| Compound | Space group | Case | Method | Remark | Result | experiment |
|---|---|---|---|---|---|---|
| Ga8TeSe4S3 | P3m1 | -1.6% biaxial strain in the (0001) plane | evGW0@r²SCAN | - | theoretical band gap 1.20 eV | - |
| La3ScAl5Ga6 | F222 | - | SG4 | - | density of states within about 0.4 eV of the Fermi level 0.473 states/eV per atom | - |
| Hf2VSe4Te2 | C2/m | at 6 GPa | rev-vdW-DF2 | - | volume 22.1 Å³/atom | - |
| Au2Pd4Sn3 | P-1 | on the lattice of Au2Ag4Sn3 | PBEsol | - | density of states within about 0.2 eV of the Fermi level 0.444 states/eV per atom | - |
| LiAgTlAlS4 | I-4 | - | PET-OMat-S (machine-learned potential) | - | formation energy -0.72 eV/atom | - |
| B1 tantalum(IV) carbide | - | - | rVV10 | - | density of states within about 0.2 eV of the Fermi level 0.318 states/eV per atom; mean Fermi velocity 9.514 10⁵ m/s | - |
| Mg3Cu4Sn | I4/mmm | - | r2SCAN | doubtful: the k-mesh, or the interpolation on it, may be too coarse | lattice constant a 4.374 Å; lattice constant c 12.93 Å | - |
| C4H12CuN2O4 | P21/c | at 2 GPa | PBEsol+U+SOC | doubtful | electron effective mass 4.58 m_e | - |
| Ba2LuWO6 | P4/mmm | +2% uniaxial strain along [100], other dimensions held | MVS | - | density of states within about 0.2 eV of the Fermi level 0.122 states/eV per atom | - |
| Ta3ZnN | Cmcm | - | r²SCAN+SOC | - | density of states within about 0.2 eV of the Fermi level 0.324 states/eV per atom | - |
| 1T-niobium(IV) sulfide | - | +2% uniaxial strain along [11-20] | rev-vdW-DF2 | - | density of states within about 0.2 eV of the Fermi level 0.604 states/eV per atom; mean Fermi velocity 4.441 10⁵ m/s; energy relative to the unstrained cell 3.233 meV/atom; uniaxial stress, positive in tension 2.830 GPa | - |
| HgInTeI | P3m1 | - | MGGAC | - | hole mass (harmonic mean over directions) 0.422 m_e | - |
| Ruddlesden–Popper Sr3V2O7 | I4/mmm | at 3 GPa | r2SCAN | - | density of states within about 0.4 eV of the Fermi level 0.329 states/eV per atom; spin polarisation near the Fermi level 90.34 %; largest spin moment on one atom 1.002 μB | - |
| CaCoS2O8 | C2/m | spins 120° spiral | LDA+U | - | magnetic moment 0.00 μB/atom | - |
| FeSi2 (iron disilicide) | C2/m | - | MACE-MPA-0 (machine-learned potential) | - | elastic Debye temperature 645.0 K | FeSi2 (Cmce): Debye temperature = 630 K (0 K, calorimetric, heat capacity) |
| Ca3In | Cmcm | - | MACE-MPA-0 (machine-learned potential) | - | shear modulus (Hill average) 11.93 GPa; Young's modulus (Hill average) 30.76 GPa; Poisson's ratio (Hill average) 0.289; longitudinal speed of sound in a polycrystal 3.843 km/s; transverse speed of sound in a polycrystal 2.092 km/s; elastic Debye temperature 210.8 K | - |
| Ba2SbBr | R-3m | - | HSE06 | - | theoretical band gap 1.61 eV | - |
| ScNbNi4Al2 | P-6m2 | - | PBEsol | without LO-TO splitting | highest zone-center phonon 372 cm-1 | - |
| RuCo5 | Cmmm | - | PBEsol | - | magnetic moment 1.01 μB/atom | - |
| Ga2Al2B3As7 | R3m | at 5 GPa | BEEF-vdW | - | theoretical band gap 0.26 eV | - |
| GeHfO4 | Amm2 | - | r2SCAN | doubtful | hole mass (harmonic mean over directions) 3.319 m_e | - |
| MnNi5Cu6 | Immm | at 9 GPa | PBEsol | - | magnetic moment 0.39 μB/atom | - |
| Al2SbAsS6Se2 | P1 | - | HSE06 | - | theoretical smallest direct gap 2.705 eV | - |
| Bi2YInO6 | Pc | +1.2% biaxial strain in the (001) plane | r2SCAN | doubtful | electron effective mass 1.28 m_e | - |